Simulation summary

compound & symmetry & method & formation energy [eV per atom] \\
\hline
Ni6AlAs & P4/mmm & rev-vdW-DF2 & -0.3 \\